Simulation summary

* Mg2Ag7Sn2Bi (Cmmm): r2SCAN states at the Fermi level 0.33 per eV per atom
* trigonal Al2 O8 Ra1 Si2 (No. 147): r2SCAN energy above hull 0.0 meV/atom, cohesive energy 6.39 eV/atom, density 3.94 g/cm³, formation energy with spin-orbit coupling -3.260 eV/atom
* rhombohedral Cs1 F6 H3 Pb1 (No. 148): r2SCAN hole mass (in the ab plane) 8.5 m_e, hole mass (along c) 13 m_e
* orthorhombic Np1 O6 Rb1 Ta1 (No. 74): r2SCAN nearest neighbours (Ta–O) 1.95 Å, nearest neighbours (Np–O) 2.04 Å, nearest neighbours (Rb–O) 3.20 Å
* trigonal Br6 Ca1 Cs1 Pu1 (No. 163): r²SCAN+U volume 44 Å³ per atom
* tetragonal copper(I) perrhenate (CuReO$_4$) (No. 110): r2SCAN hole mass (in the ab plane) 11 m_e, hole mass (along c) 26 m_e
* columbite-type cadmium metavanadate: r2SCAN electrons per atom (filled shells, Cd 4d) 9.9, band centre from the valence band top (filled shells, Cd 4d) -6.15 eV, electrons per atom (filled shells, V 3d) 2.9, band centre from the valence band top (filled shells, V 3d) -3.21 eV, electrons per atom (filled shells, O 2p) 4.8, band centre from the valence band top (filled shells, O 2p) -2.31 eV
* orthorhombic C1 Fe1 Zr3 (No. 63): r²SCAN + SOC orbital moments (spins along c, Fe) 0.046 μB, orbital moments (spins along a, Fe) 0.047 μB
* orthorhombic Au2 Cu1 Si1 (No. 44): r2SCAN states at the Fermi level 0.26 per eV per atom
* Am2Ti2O7 (Cmc21): r2SCAN magnetisation 1.04 T
* orthorhombic As1 Co1 Ti1 (No. 62): HSE06 calculated band gap 0.0 eV
* hexagonal dinickel germanide (Ni$_2$Ge) (No. 194): r2SCAN elastic constant (C11) 301 GPa, elastic constant (C12) 219 GPa, elastic constant (C13) 111 GPa, elastic constant (C33) 312 GPa, elastic constant (C44) 40.6 GPa
* Tm3Ni13B2 (P6/mmm): r2SCAN volume 12 Å³ per atom
* monoclinic Pt4 Zn3 Zr2 (No. 12): r2SCAN colour CIELAB (L*) 77, colour CIELAB (a*) 3, colour CIELAB (b*) 2, colour CIELAB (C*) 4
* trigonal Ni1 O9 Pu2 Rb3 (No. 164): r²SCAN+U volume 15 Å³ per atom
* cubic Ga1 Ni1 Rh1 Zn1 (No. 216): r2SCAN electrons per atom (filled shells, Ni 3d) 9.0, band centre from the Fermi level (filled shells, Ni 3d) -2.09 eV, electrons per atom (filled shells, Rh 4d) 8.6, band centre from the Fermi level (filled shells, Rh 4d) -3.06 eV, electrons per atom (filled shells, Zn 3d) 10, band centre from the Fermi level (filled shells, Zn 3d) -7.72 eV
* orthorhombic Cu2 K2 Te4 Zr1 (No. 21): r²SCAN+rVV10 calculated least direct gap with spin-orbit coupling 1.45 eV
* orthorhombic In4 Ir1 Ni1 Y2 (No. 38): r2SCAN absorption of a small sphere in water (400 to 700 nm) 16 μm²/μm³, absorption of a small sphere in water (700 to 1350 nm) 5.9 μm²/μm³
* monoclinic Hf2 Ru1 Si2 (No. 12): r2SCAN nearest neighbours (Ru–Si) 2.32 Å, nearest neighbours (Hf–Si) 2.70 Å
* tetragonal Cs3 F7 W1 (No. 127): r²SCAN+U site moments (W) 0.92 μB
* tetragonal Mg1 Ru5 Zr4 (No. 123): r2SCAN electrons per atom (filled shells, Zr 4d) 2.9, band centre from the Fermi level (filled shells, Zr 4d) -2.59 eV, electrons per atom (filled shells, Ru 4d) 7.5, band centre from the Fermi level (filled shells, Ru 4d) -2.20 eV
* tetragonal Hf1 Ru2 Sb1 (No. 123): r2SCAN formation energy -0.5 eV per atom
* SrMnCoP2 (I-4m2): r²SCAN + SOC spin magnetisation 0.25 T
* monoclinic Hf1 Li2 Se3 (No. 12): r²SCAN shifted to the HSE06 gap calculated onset above band gap 0.66 eV, onset of direct absorption at 10 per μm 2.86 eV, direct absorption at 589 nm 0.00 per μm, efficiency of an ideal solar cell 0.5 μm thick by direct absorption 7.1 %